First-principles data

| crystal | symmetry | system | method | remark | result |
|---|---|---|---|---|---|
| the gas-phase dissociation GeH2Cl⁻ → GeHCl⁻ + H | - | - | ωB97M-V//ωB97X-D3(BJ) | not checked against measurements | E$_{diss}$ at 0 K 2.93 eV |
| gaseous methoxo(methyl)bis(methylcyclopentadienyl)zirconium (Zr(MeCp)2Me(OMe)) | - | C atom (bonded to 3 C and Zr; one of 2 alike), isolated-molecule calculation | HSE06 ΔSCF on r2SCAN+rVV10 geometries | its lab check passed, but lacked some of these elements | C 1s core-electron binding energy (CEBE) relative to vacuum after calibration to a single measured line 290.03 eV; C 1s XPS peak shift in binding energy, referenced to C with 4 bonded H neighbours in CH$_4$ vapour -0.81 eV |
| the reaction Ni(CH2CHCH2)2* + H* → Ni(CH2CHCH2)* + CH3CHCH2* on Ni(111) | - | - | rev-vdW-DF2 | the saddle is only one stage's, and another may be higher; DFT didn't follow the whole path | breaking Ni-C bond distance at the TS 2.07 Å; C···H distance in the TS geometry (bond making) 1.51 Å; imaginary frequency of the transition state (magnitude, rigid slab) 967 cm⁻¹; net charge on the adsorbate at the saddle point (Bader partitioning) -0.45 e; ΔZPE‡ (forward) -0.02 eV |
| LaCl$_3$ (bulk) | P63/m | etch reaction LaCl3(s) + 2 PMe3(g) → LaCl3(PMe3)2(g) | rev-vdW-DF2//r2SCAN+rVV10 | only r2SCAN+rVV10 has a lab check's verdict | overall reaction energy per atom removed 1.12 eV |
| Na single atom + V_S(top) in free-standing 1H-NbS$_2$ monolayer | - | at its adsorption site for approach from above | rev-vdW-DF2 | - | Bader charge on the Na atom 0.89 e; m$_{Hirshfeld}$(Na) 0.00 μB; M$_{tot}$ 0 μB; closest Na–S distance 2.77 Å |
| Si(111), with one H on each top Si atom | - | etch step (*Si)SiCl3 + HCl(g) → *SiH + SiCl4(g) (HCl breaking the last Si-Si back bond; once the site has reacted with 2 HCl), 1.15 nm² cell | rev-vdW-DF2//r2SCAN+rVV10 | not checked against measurements | adsorption energy of the unreacted molecule (negative = exothermic) -0.18 eV; reaction energy from the separated reactants to the separated products, at the best site found -1.13 eV |
| vacuum-separated HfO$_2$ (101) slab containing 8 cation planes and constructed from the non-centrosymmetric orthorhombic structure (space group Pca2_1) | - | polarization along c, 1 Cl⁻ adsorbed on the positive surface and 1 H⁺ on the negative surface per 36 Å² cell | one-shot HSE06 on r2SCAN+rVV10 orbitals and geometries | not checked against measurements; sensitive to the arrangement of H; the k-mesh can miss a band edge | E$_{ea}$ relative to the bulk conduction-band edge (positively polarised face) 2.10 eV; E$_{ea}$ relative to the bulk conduction-band edge (negatively polarised face) 0.71 eV |
| gas-phase reaction Al(NEt2)3 + H2O → Al(NEt2)2(OH) + HNEt2 | - | - | PBE0-D3(BJ) | not checked against measurements | molar enthalpy of reaction, Δ_rH_m, at 298 K -48.7 kJ/mol; reaction entropy at 298 K and 1 bar 46 J/(mol K) |
| clean (110)-oriented RuAl surface | - | F atom (bonded to Al and Ru of the surface) of reacted SF4 (split into FS (on Ru), F (on Al) and 2 × F (on Al and Ru)), 1.00 nm⁻² coverage | r2SCAN+rVV10 | other products may be lower | d(F–Al_surf) 1.77 Å; d(F–Ru_surf) 2.32 Å; vertical offset Δz from the highest non-H atom of the pre-adsorption surface 1.4 Å |
| Al$_7$GaN$_8$ | Cm, monoclinic | arsenic substituting for aluminum (As$_{\mathrm{Al}}$), ordered compound, not a random alloy, Wyckoff site 2a, 4 × N at d$_{avg}$ = 1.90 Å | DD-RSH-CAM | - | (0/2+) defect level above the top of the valence band 3.79 eV; (0/2+) defect level below the bottom of the conduction band 2.20 eV; (2-/0) defect level above the top of the valence band 5.09 eV; (2-/0) defect level below the bottom of the conduction band 0.90 eV |
| MnP-type AsRh | - | DFT-r2SCAN optimised structure, b$_0$ < a$_0$ < c$_0$ | r2SCAN meta-GGA | - | G/A (ballistic) across (111) 0.367 ×10¹⁵ S/m² |
| gaseous (tert-butyl)tris(dimethylamido)tin (Sn(tBu)(NMe2)3) | - | N atom (bonded to 2 C and Sn; one of 3 alike), isolated-molecule calculation | r2SCAN on r2SCAN+rVV10 geometries | - | ground-state Bader charge of N -1.28 e; N Bader charge (core-hole state, incl. hole charge) -1.19 e; range of initial-state N 1s core-level shifts among like atoms (max − min) 0.08 eV |